Calculated properties

Compound & System & Method & Remark & Oxygen-17 quadrupolar coupling C_Q [MHz] \\
\hline
InGaZnO$_{4}$ (amorphous, low density, 4.75 g/cm³) & O atom (bonded to 2 In, 1 Ga and 1 Zn; 3.41 Å from the defect) at an O vacancy holding one H (charge +1; as H on metal; the missing O was bonded to 1 In and 2 Ga; nearest metals In at 2.0 Å, Ga at 2.7 Å, Ga at 2.9 Å, Zn at 3.2 Å and Zn at 3.3 Å) & LAK on r2SCAN geometries & such values missed their lab check; a learned potential made the glass; includes a lasting rearrangement of the glass; the sign means little, as η is near 1 & 3.07 \\